DFT results

| Compound | Space group | System | Theory | Remark | Result |
|---|---|---|---|---|---|
| BiCl6InRb2 | Fm-3m, #225 | - | DFT (PBEsol) | - | median energy of the optical transitions 2.716 eV |
| Kr | Fm-3m | at 8 GPa | HSE06+BSE | - | median energy of the optical transitions 11.10 eV |
| InN5Sc2Y2 | Imm2, #44 | - | HSE06 hybrid DFT | - | median energy of the optical transitions 6.213 eV |
| Tl2ZnF4 | I4/mmm | +2% biaxial strain in the (001) plane, other dimensions held | DFT (PBEsol) | - | median energy of the optical transitions 7.128 eV; energy relative to the unstrained cell 3.036 meV/atom; mean in-plane stress, positive in tension 1.921 GPa |
| AgAuS | Ima2 | - | rev-vdW-DF2 | - | median energy of the optical transitions 3.471 eV |
| Ruddlesden-Popper F7K3Zn2 | - | - | DFT (PBEsol) | - | median energy of the optical transitions 13.93 eV |
| Cu2MoSe4 | I-42m | +3.6% shear strain between [100] and [001] | rev-vdW-DF2 | - | median energy of the optical transitions 3.019 eV; energy relative to the unstrained cell 1.095 meV/atom; shear stress 0.434 GPa |
| BaLa2O5Pd | P4/mbm, #127 | - | r2SCAN meta-GGA | - | median energy of the optical transitions 7.403 eV |
| CaS3Sn2 | P-3m1, #164 | - | DFT-LDA | - | median energy of the optical transitions 3.232 eV |
| 2H-CuO2Y | - | -3% biaxial strain in the (0001) plane | r2SCAN meta-GGA | - | median energy of the optical transitions 6.944 eV; energy relative to the unstrained cell 18.61 meV/atom; mean in-plane stress, positive in tension -6.487 GPa |
| 8H-silicon carbide | - | +5.4% shear strain between [11-20] and [1-100] | DFT (PBEsol) | - | median energy of the optical transitions 7.144 eV; energy relative to the unstrained cell 17.73 meV/atom; shear stress 10.09 GPa |
| Ba2O5Y2 | P21/c, #14 | on the lattice of Ba2Bi2O5 | DFT (PBEsol) | doubtful: a control may not isolate what it is meant to, or may not be quite as described | median energy of the optical transitions 7.377 eV |
| BiO9Pb2ScSn2 | Cmmm, #65 | on the lattice of Ba2ScBiSn2O9 | r2SCAN meta-GGA | - | median energy of the optical transitions 5.833 eV |
| nitrogen | C2221, #20 | at 1.5 GPa | r²SCAN+D3(BJ) | - | median energy of the optical transitions 11.47 eV |
| NaBrF2 | R-3m | -2.4% biaxial strain in the (0001) plane | r2SCAN meta-GGA | - | median energy of the optical transitions 8.646 eV; energy relative to the unstrained cell 3.638 meV/atom; mean in-plane stress, positive in tension -1.153 GPa |
| orthorhombic calcium zirconate | - | +0.8% uniaxial strain along [010] | r2SCAN meta-GGA | - | median energy of the optical transitions 8.717 eV; energy relative to the unstrained cell 0.573 meV/atom; uniaxial stress, positive in tension 1.992 GPa |
| SeSnTe | I212121, #24 | - | DFT (PBEsol) | doubtful: it relaxed to a cell whose proportions differ from the given one's by over 8% | median energy of the optical transitions 2.940 eV |
| Hf2O8SnZr | P-42m, #111 | - | TPSS | - | median energy of the optical transitions 8.412 eV |
| Al2HfO6Pb | Amm2, #38 | - | r²SCAN+rVV10 | - | median energy of the optical transitions 8.523 eV |
| O6SrW2 | C2/m, #12 | - | r²SCAN-L | - | median energy of the optical transitions 5.836 eV |
| Ca2O8Si3 | C2/m, #12 | - | TM | - | median energy of the optical transitions 11.94 eV |
| AlO2SY | P4mm, #99 | -3.6% biaxial strain in the (001) plane | r2SCAN meta-GGA | - | median energy of the optical transitions 8.560 eV; energy relative to the unstrained cell 42.53 meV/atom; mean in-plane stress, positive in tension -13.56 GPa |
| AsB4BiSb2 | Amm2, #38 | +1.6% biaxial strain in the (001) plane, other dimensions held | DFT (PBEsol) | - | median energy of the optical transitions 4.344 eV; energy relative to the unstrained cell 6.365 meV/atom; mean in-plane stress, positive in tension 3.793 GPa |
| Bi2PbS4 | Cmcm, #63 | - | TPSS | - | median energy of the optical transitions 3.050 eV |